Ba3S7Sb2 (No. 15), self-localized electron; r2SCAN+rVV10; E_trap: 0.64 eV
strontium dialuminate (No. 15), neutral strontium vacancy (V_Sr), in the strontium-rich limit; DFT-r2SCAN; ΔEf: 10.68 eV
CaGeMg3N4 (No. 8), nitrogen vacancy (V_N), Wyckoff site 2a, x = 0.73, y = 0, z = 0.33; r2SCAN with HSE06 band edges (remark: further charges may be stable); ZPL position for electron capture by a center of charge +2: 2.00 eV; lattice reorganization energy λ (e⁻ capture, initial q = +2): 0.83 eV; ⟨ħω⟩ (e⁻ capture, initial q = +2): 47 meV; Huang–Rhys factor S (lower bound, electron capture, q = +2): 17.7; classical ΔEb for nonradiative electron capture at charge +2: 0.41 eV; PL peak position for radiative electron capture by the +2 charge state: 1.17 eV
OSiTi3 (No. 63), (010) facet, terminated by a half layer of O over Ti; DFT-r2SCAN; work function Φ: 3.76 eV